First-principles data

When tetragonal ordered Sn₀.₅Si₀.₅As [I4̄2d] is calculated with PET-MAD-S 1.6 (machine-learned potential), the elastic constant C11 is 97.35 GPa, the elastic constant C12 is 71.06 GPa, the elastic constant C13 is 32.52 GPa, the elastic constant C33 is 42.16 GPa and the elastic constant C44 is 15.83 GPa. When tetragonal InLi₃ [I4/mmm] (constrained to the Pd₃In lattice) is calculated with PET-OMat-S (machine-learned potential), the elastic constant C11 is 21.93 GPa, the elastic constant C12 is 33.40 GPa, the elastic constant C13 is 41.17 GPa, the elastic constant C33 is 17.87 GPa and the elastic constant C44 is 35.87 GPa.